crystal & symmetry & case & theory & remark & result \\
\hline
Mn2Bi & P4/nmm & - & AM05 & not the ground state & density of states within about 0.2 eV of the Fermi energy 1.131 states/eV per atom; DOS spin polarization near E$_{F}$ -19.74 %; largest single-site spin moment (m$_{max}$) 3.015 Bohr magnetons \\
TiMnTe4 & P-3m1 & at 1 GPa & DFT (LDA) & - & density of states within about 0.2 eV of the Fermi energy 0.654 states/eV per atom; DOS spin polarization near E$_{F}$ -27.58 %; largest single-site spin moment (m$_{max}$) 2.791 Bohr magnetons \\
FeNi3Al4 & P4/mmm & - & r2SCAN+SOC & - & density of states within about 0.2 eV of the Fermi energy 0.562 states/eV per atom \\
CaLaN$_{4}$ & C2, no. 5 & on the lattice of SrLaN4 & DFT-r2SCAN & - & density of states within about 0.2 eV of the Fermi energy 0.506 states/eV per atom; polarization-averaged intraband plasma energy 4.547 eV; ρ$_{0λ}$ averaged over transport directions 12.49 10⁻¹⁶ Ω m² \\
MgSn$_{3}$S$_{2}$Se$_{2}$ & R-3m, no. 166 & - & DFT-r2SCAN & - & density of states within about 0.2 eV of the Fermi energy 0.033 states/eV per atom \\
NbMo$_{7}$ & Cmmm, no. 65 & - & r2SCAN+D3(BJ)-ATM & - & density of states within about 0.2 eV of the Fermi energy 0.542 states/eV per atom \\
BaMgAl$_{3}$ & I-4m2, no. 119 & on the lattice of BaMgGa3 & DFT-r2SCAN & - & density of states within about 0.2 eV of the Fermi energy 0.345 states/eV per atom; polarization-averaged intraband plasma energy 3.981 eV; intraband plasma frequency ω$_{p}$ (E ∥ ab) 4.373 eV; Drude plasma frequency for light polarized along c 3.048 eV; ρ$_{0λ}$ averaged over transport directions 21.04 10⁻¹⁶ Ω m²; resistivity–mean free path product in the basal plane 18.59 10⁻¹⁶ Ω m² \\
NbPt$_{3}$ & Pm-3m, no. 221 & - & BEEF-vdW & - & density of states within about 0.2 eV of the Fermi energy 1.453 states/eV per atom; mean Fermi velocity ⟨v$_{F}$⟩ 2.241 10⁵ m/s \\
Pt$_{2}$MgGa & P4/mmm, no. 123 & on the lattice of Pt2AgGa & mBEEF & - & density of states within about 0.2 eV of the Fermi energy 0.219 states/eV per atom \\
In$_{2}$GaNAs$_{2}$ & P3m1, no. 156 & - & DFT (LDA) & - & density of states within about 0.2 eV of the Fermi energy 0.108 states/eV per atom \\
WMo$_{5}$Pt$_{2}$ & P-4m2, no. 115 & - & DFT-PBEsol & doubtful & density of states within about 0.2 eV of the Fermi energy 1.006 states/eV per atom \\
Li$_{3}$Zn & P4/mmm, no. 123 & - & DFT (LDA) & - & density of states within about 0.2 eV of the Fermi energy 0.420 states/eV per atom \\
SrMgAu$_{2}$Ga$_{2}$ & P-3m1, no. 164 & - & r2SCAN+SOC & - & density of states within about 0.2 eV of the Fermi energy 0.332 states/eV per atom \\
CuSnAsTe & R3m & - & DFT-r2SCAN & - & density of states within about 0.2 eV of the Fermi energy 0.192 states/eV per atom; mean Fermi velocity ⟨v$_{F}$⟩ 4.320 10⁵ m/s \\
TiNb2Mn3 & P4/mmm & +0.5% uniaxial strain along [100] & AM05 & - & density of states within about 0.2 eV of the Fermi energy 0.696 states/eV per atom; DOS spin polarization near E$_{F}$ -19.88 %; largest single-site spin moment (m$_{max}$) 0.252 Bohr magnetons \\
Ti2PtCuAl2 & P-6m2 & - & optB88-vdW & - & density of states within about 0.2 eV of the Fermi energy 0.860 states/eV per atom \\